DFT results

DFT-r2SCAN run on BaAg2Sn2 (I4/mmm), (100) surface, 7.2 Å film finished: average nearest-neighbor distance ⟨dNN⟩ = 2.934 angstrom, film thickness measured between the outermost atomic centers = 5.186 angstrom, minimum atomic pair distance r_min = 2.752 angstrom
DFT-HSE06 run on AlGa₂InO₆ (R3̄, #148), (112̄0) surface, 5.2 Å thick layer finished: average nearest-neighbor distance ⟨dNN⟩ = 1.852 angstrom, film thickness measured between the outermost atomic centers = 4.721 angstrom, minimum atomic pair distance r_min = 1.775 angstrom
DFT-r2SCAN run on NbZrCAs (P3̄m1, #164), (112̄0) surface, 6.7 Å thick layer finished: average nearest-neighbor distance ⟨dNN⟩ = 2.290 angstrom, film thickness measured between the outermost atomic centers = 5.671 angstrom, minimum atomic pair distance r_min = 2.127 angstrom
DFT-r2SCAN run on Ag2In2Sn (P4/mbm), (101) surface, 6.1 Å film finished: average nearest-neighbor distance ⟨dNN⟩ = 2.795 angstrom, film thickness measured between the outermost atomic centers = 4.457 angstrom, minimum atomic pair distance r_min = 2.751 angstrom
r2SCAN+D3(BJ) run on HfZrTi2Se8 (C2/m), sheet, 1 layer finished: average nearest-neighbor distance ⟨dNN⟩ = 2.591 angstrom, vertical height h between the lowest and highest atoms = 3.123 angstrom, a = 7.337 angstrom, b-axis length = 12.71 angstrom
DFT-r2SCAN run on ZrNi5B2 (Immm), (010) surface, 15.2 Å film finished: average nearest-neighbor distance ⟨dNN⟩ = 2.100 angstrom, film thickness measured between the outermost atomic centers = 14.33 angstrom, minimum atomic pair distance r_min = 2.012 angstrom
DFT-r2SCAN run on SnInAu₂Ba (P4/nmm, #129), (110) surface, 4.9 Å thick layer finished: average nearest-neighbor distance ⟨dNN⟩ = 2.872 angstrom, film thickness measured between the outermost atomic centers = 3.102 angstrom, minimum atomic pair distance r_min = 2.719 angstrom
DFT-r2SCAN run on SnTa₈ (I4/mmm, #139), (100) surface, 14.7 Å thick layer finished: average nearest-neighbor distance ⟨dNN⟩ = 2.805 angstrom, film thickness measured between the outermost atomic centers = 12.91 angstrom, minimum atomic pair distance r_min = 2.665 angstrom
DFT-r2SCAN run on ZnNi₃Sc₂ (P6₃/mmc, #194), (101̄0) surface, 12.9 Å thick layer finished: average nearest-neighbor distance ⟨dNN⟩ = 2.510 angstrom, film thickness measured between the outermost atomic centers = 11.57 angstrom, minimum atomic pair distance r_min = 2.305 angstrom
DFT-r2SCAN run on AlV₂N (P6₃/mmc, #194), (112̄0) surface, 7.1 Å thick layer finished: average nearest-neighbor distance ⟨dNN⟩ = 2.105 angstrom, film thickness measured between the outermost atomic centers = 5.938 angstrom, minimum atomic pair distance r_min = 1.857 angstrom
DFT-r2SCAN run on rhombohedral barium cerate (R3̄c, #167), (112̄0) surface, 6.2 Å thick layer finished: average nearest-neighbor distance ⟨dNN⟩ = 2.240 angstrom, film thickness measured between the outermost atomic centers = 5.005 angstrom, minimum atomic pair distance r_min = 2.029 angstrom
DFT-HSE06 run on VNa₂KSe₄ (I4̄2m, #121), (100) surface, 3.7 Å thick layer finished: average nearest-neighbor distance ⟨dNN⟩ = 2.552 angstrom, film thickness measured between the outermost atomic centers = 2.615 angstrom, minimum atomic pair distance r_min = 2.280 angstrom
DFT-r2SCAN run on In₂PdZr (Cmcm, #63), (001) surface, 3.5 Å thick layer finished: average nearest-neighbor distance ⟨dNN⟩ = 2.795 angstrom, film thickness measured between the outermost atomic centers = 2.857 angstrom, minimum atomic pair distance r_min = 2.733 angstrom
DFT-PBEsol run on GaAgMg₂Ba (I4mm, #107), (100) surface, 9.3 Å thick layer finished: average nearest-neighbor distance ⟨dNN⟩ = 2.832 angstrom, film thickness measured between the outermost atomic centers = 6.917 angstrom, minimum atomic pair distance r_min = 2.580 angstrom
DFT-r2SCAN run on Zn₃Cu₂Ni (P4/mmm, #123), (110) surface, 5.6 Å thick layer finished: average nearest-neighbor distance ⟨dNN⟩ = 2.487 angstrom, film thickness measured between the outermost atomic centers = 3.911 angstrom, minimum atomic pair distance r_min = 2.396 angstrom
DFT-PBEsol run on InTi, (001)-oriented slab, ~10 Å slab cut parallel to {10-10} of the hexagonal parent structure, with Ga occupying the outermost In sites finished: average nearest-neighbor distance ⟨dNN⟩ = 2.817 angstrom, vertical height h between the lowest and highest atoms = 8.004 angstrom, nearest-neighbor distance between a substituted site and the rest of the film = 2.719 angstrom